Simulation summary

Within HSE, substitutional C on the O site paired with substitutional Mg on the Hf site in HfZrO4 (#7) (an ordered alloy, in its lowest form at each charge) (remark: the supercell may bias an open shell's anisotropy; a charge isn't stable at this strain; not checked against measurements) is found to have a (+2/-1) charge transition level above the VBM at +2% biaxial strain in the (001) plane of 3.708 eV.
Within HSE, substitutional F on the N site paired with substitutional Sc on the Ga site in GaN (in its lowest form at each charge) (remark: it may have changed its form; not checked against measurements) is found to have a (+2/0) charge transition level above the VBM at +2% biaxial strain in the (001) plane of 2.538 eV.